We ran r2SCAN+rVV10 on Ba2PdBi6 (P-3m1) and found that its R(450 nm) is 57 %, its R(550 nm) is 64 %, its R(633 nm) is 66 % and its R(650 nm) is 66 %.